Computed values

Formula & System & Method & Remark & Result \\
\hline
NH₂NH adsorbed on the (110) face of molybdenum already covered with 1.7 cyclopentadienyl ligands per square nanometer & slab cell with a surface area of 1.75 nm² & rev-vdW-DF2 & - & net QTAIM charge on the adsorbate -0.53 e; ΔWF on adsorption -0.31 eV; highest harmonic wavenumber of the adsorbate 3330 1/cm \\
CH2N adsorbed on Ru/Si-terminated CsCl-type RuSi(110) & - & rev-vdW-DF2 & - & net QTAIM charge on the adsorbate -1.03 e; work function shift on adsorption at 1 adsorbate per 0.97 nm² -0.38 eV; highest harmonic wavenumber of the adsorbate 3100 1/cm \\
RuO₂ adsorbed on the Ru(0001) surface precovered with 3.9 × 10^14 CO/cm² & slab cell with a surface area of 1.02 nm² & rev-vdW-DF2 & - & net QTAIM charge on the adsorbate -0.83 e; ΔWF on adsorption 0.03 eV; highest harmonic wavenumber of the adsorbate 623 1/cm \\
Zr(NMe2)4 adsorbed on hydroxylated monoclinic HfO2(-111), with 2.3 terminal OH and 2.3 bridging OH per nm² & coverage 0.76 per nm², intact & r2SCAN+rVV10 & at best metastable, as a reacted form is lower in r2SCAN+rVV10 & net atoms-in-molecules (Bader) charge on the adsorbate 0.11 e; VL shift upon adsorption -0.70 eV \\
CF2 adsorbed on bare α-quartz SiO2(0001), closed by siloxane bridges & coverage 0.70 per nm², intact & r2SCAN+rVV10 & - & net atoms-in-molecules (Bader) charge on the adsorbate 0.00 e; VL shift upon adsorption 0.01 eV \\
CH₂CH₂OH adsorbed on the Rh (111) facet & - & rev-vdW-DF2 & - & net QTAIM charge on the adsorbate -0.09 e; work function shift on adsorption at 1 adsorbate per 1.01 nm² -0.81 eV; highest harmonic wavenumber of the adsorbate 3581 1/cm \\
Co(CH3CH(CH3)NCHCHNC(CH3)CH3)(iPr-dad) adsorbed on Al/Co-terminated CoAl(110) & iPr-dad: 1,4-diisopropyl-1,4-diazabutadiene & rev-vdW-DF2 & the program warned about an electronic state & net QTAIM charge on the adsorbate -2.79 e; work function shift on adsorption at 1 adsorbate per 1.6 nm² -1.53 eV; highest harmonic wavenumber of the adsorbate 3064 1/cm \\
CH₂OH(ads) on F-precovered Ir(111) with an F areal density of 3.9 × 10^14 cm⁻² & slab cell with a surface area of 1.03 nm² & rev-vdW-DF2 & - & net QTAIM charge on the adsorbate 0.08 e; ΔWF on adsorption -0.57 eV; highest harmonic wavenumber of the adsorbate 3090 1/cm \\